Computed values

CuIn4 (space group P4/mmm) by DFT-r2SCAN -> plasma frequency 7.71 eV, rms Fermi velocity 12.1 ×10⁵ m/s, resistivity times mean free path 10.3 ×10⁻¹⁶ Ω m², lowest plasma frequency 7.68 eV, highest plasma frequency 7.77 eV, resistivity times mean free path along best axis 10.1 ×10⁻¹⁶ Ω m²
Mg1 Sc1 Sn2 (space group I4/mmm, No. 139) by DFT-r2SCAN -> plasma frequency 5.26 eV, rms Fermi velocity 6.55 ×10⁵ m/s, resistivity times mean free path 12.5 ×10⁻¹⁶ Ω m², lowest plasma frequency 4.76 eV, highest plasma frequency 5.49 eV, resistivity times mean free path along best axis 12.1 ×10⁻¹⁶ Ω m²
ordered ScMg0.5Zn1.5 (space group P4/mmm, No. 123) by DFT-r2SCAN -> plasma frequency 4.36 eV, rms Fermi velocity 5.06 ×10⁵ m/s, resistivity times mean free path 14.6 ×10⁻¹⁶ Ω m², lowest plasma frequency 4.33 eV, highest plasma frequency 4.40 eV, resistivity times mean free path along best axis 14.3 ×10⁻¹⁶ Ω m²
Cu1 Rh1 Sc1 Y1 (space group F-43m, No. 216) by DFT-r2SCAN -> plasma frequency 5.43 eV, rms Fermi velocity 5.75 ×10⁵ m/s, resistivity times mean free path 9.91 ×10⁻¹⁶ Ω m²
Fe2 Ni1 Pd1 (space group I4/mmm, No. 139) by DFT-r2SCAN -> plasma frequency 6.81 eV, rms Fermi velocity 5.95 ×10⁵ m/s, resistivity times mean free path 7.77 ×10⁻¹⁶ Ω m², lowest plasma frequency 6.65 eV, highest plasma frequency 6.90 eV, resistivity times mean free path along best axis 7.33 ×10⁻¹⁶ Ω m²
Al4 Au1 Ge2 La1 (space group R-3m, No. 166) by DFT-r2SCAN -> plasma frequency 3.53 eV, rms Fermi velocity 6.97 ×10⁵ m/s, resistivity times mean free path 28.3 ×10⁻¹⁶ Ω m², lowest plasma frequency 1.91 eV, highest plasma frequency 4.10 eV, resistivity times mean free path along best axis 21.1 ×10⁻¹⁶ Ω m²
C1 Ga1 Ta1 V1 (space group P-6m2, No. 187) by DFT-r2SCAN -> plasma frequency 3.24 eV, rms Fermi velocity 3.89 ×10⁵ m/s, resistivity times mean free path 21.1 ×10⁻¹⁶ Ω m², lowest plasma frequency 1.69 eV, highest plasma frequency 3.78 eV, resistivity times mean free path along best axis 15.9 ×10⁻¹⁶ Ω m²
Mn6 Nb5 Ti1 (space group Immm, No. 71) by DFT-r2SCAN -> plasma frequency 4.81 eV, rms Fermi velocity 6.46 ×10⁵ m/s, resistivity times mean free path 14.6 ×10⁻¹⁶ Ω m², lowest plasma frequency 4.56 eV, highest plasma frequency 4.96 eV, resistivity times mean free path along best axis 13.9 ×10⁻¹⁶ Ω m²
Co6 In5 Zn1 (space group Cmmm, No. 65) by DFT-r2SCAN -> plasma frequency 3.20 eV, rms Fermi velocity 4.06 ×10⁵ m/s, resistivity times mean free path 21.0 ×10⁻¹⁶ Ω m², lowest plasma frequency 2.52 eV, highest plasma frequency 3.55 eV, resistivity times mean free path along best axis 17.7 ×10⁻¹⁶ Ω m²
CaRu2Ge2 (space group I4/mmm) by DFT-r2SCAN -> plasma frequency 2.96 eV, rms Fermi velocity 4.13 ×10⁵ m/s, resistivity times mean free path 24.1 ×10⁻¹⁶ Ω m², lowest plasma frequency 2.17 eV, highest plasma frequency 3.28 eV, resistivity times mean free path along best axis 19.9 ×10⁻¹⁶ Ω m²
Ca1 Cu4 Sb2 (space group R-3m, No. 166) by DFT-r2SCAN -> plasma frequency 3.66 eV, rms Fermi velocity 6.06 ×10⁵ m/s, resistivity times mean free path 23.9 ×10⁻¹⁶ Ω m², lowest plasma frequency 3.42 eV, highest plasma frequency 3.78 eV, resistivity times mean free path along best axis 22.4 ×10⁻¹⁶ Ω m²
As2 Ba1 Mn1 Rh1 (space group I-4m2, No. 119) by DFT-r2SCAN -> plasma frequency 2.27 eV, rms Fermi velocity 3.12 ×10⁵ m/s, resistivity times mean free path 30.8 ×10⁻¹⁶ Ω m², lowest plasma frequency 1.81 eV, highest plasma frequency 2.47 eV, resistivity times mean free path along best axis 25.9 ×10⁻¹⁶ Ω m²